Computed values

Task: estimate the DFT-HSE06 result for a Hg_{Ag} center in AuAgC₄N₄ (space group P2/c, #13) (substituted fraction x = 1/4).
Answer: calculated largest energy gap near the Fermi level 1.825 eV, calculated E_gap (HOMO-LUMO) 1.508 eV, cell spin magnetic moment 1 μB and highest spin moment of any atom 0.448 μB

Q: What does DFT-HSE06 give for a S_{Se} center (next to 2 Cd and 2 Mg) in MgCd₂SeTe₂ (space group P1, #1) (substituted fraction x = 1/6)?
A: The calculated largest energy gap near the Fermi level is 1.863 eV and the calculated E_gap (HOMO-LUMO) is 1.863 eV.

Task: estimate the DFT-HSE06 result for GST124 (space group R3m, #160).
Answer: calculated largest energy gap near the Fermi level 0.428 eV and calculated E_gap (HOMO-LUMO) 0.428 eV

Task: estimate the r2SCAN+D3(BJ) result for a neutral S_{As} center (next to 3 Se) in As₂SSe₂ (space group P1̄, #2) (50-atom host supercell).
Answer: calculated largest energy gap near the Fermi level 0.555 eV and calculated E_gap (HOMO-LUMO) 0.000 eV
When undoped As2SSe2 (amorphous) is measured, the optical gap is 1.62 eV (298 K, photon energy where absorption coefficient is about 8 cm-1, optical transmission).

Q: What does PBE0 give for LiSb₃O₄Cl₂ (space group Amm2, #38)?
A: The calculated largest energy gap near the Fermi level is 3.514 eV and the calculated E_gap (HOMO-LUMO) is 3.514 eV.

Q: What does r2SCAN+D3(BJ) give for a Te_{Br} center in NbOCl₂Br (space group C2, #5) (substituted fraction x = 1/6)?
A: The calculated largest energy gap near the Fermi level is 0.624 eV and the calculated E_gap (HOMO-LUMO) is 0.624 eV.

Q: What does GW (G₀W₀@r2SCAN) give for a neutral In vacancy in Sc3In3Al2N8 (space group P3m1) (32-atom cell)?
A: The calculated largest energy gap near the Fermi level is 1.189 eV and the calculated E_gap (HOMO-LUMO) is 1.189 eV.

Task: estimate the HISS result for enargite-type copper thiophosphate.
Answer: calculated largest energy gap near the Fermi level 2.714 eV and calculated E_gap (HOMO-LUMO) 2.714 eV

Task: estimate the DFT-r2SCAN result for a Cl_{Se} center in ordered BaSe₀.₅Te₀.₅ (space group Pmmn, #59) (substituted fraction x = 1/8).
Answer: calculated largest energy gap near the Fermi level 2.059 eV and calculated E_gap (HOMO-LUMO) 0.000 eV

Q: What does r2SCAN+rVV10 give for CaMgS₂O₈ (space group P3̄m1, #164)?
A: The calculated largest energy gap near the Fermi level is 6.490 eV and the calculated E_gap (HOMO-LUMO) is 6.490 eV.

Q: What does DFT-r2SCAN give for a neutral V_{Mg} center in MgY₂S₄ (space group Cmc2₁, #36) (28-atom host supercell)?
A: The calculated largest energy gap near the Fermi level is 1.666 eV and the calculated E_gap (HOMO-LUMO) is 0.000 eV.
In experiments on undoped MgY2S4 (phase not stated), the band gap is 2.38 eV (monoclinic).

Q: What does r2SCAN+D3(BJ)-ATM give for a neutral Fᵢ center in In₂GaAl₃Sb₆ (space group P4̄m2, #115) (24-atom host supercell)?
A: The calculated largest energy gap near the Fermi level is 0.667 eV and the calculated E_gap (HOMO-LUMO) is 0.000 eV.